Calculated properties

Formula, Symmetry, System, Functional, Remark, net magnetization [μB per atom]
Rb2AgNiF6, Fm-3m, -, BLYP, -, 0.1
Ba4NiAgO8, Cmmm, -, DFT (LDA), -, 0.1
ZrTaNbMoS8, Pmm2, -, TM, "doubtful: a missing or small moment may come from starting with too little spin, or none", 0.0
Y2FeC, Immm, under biaxial strain of -1% in the (001) plane, DFT (r2SCAN), -, 0.3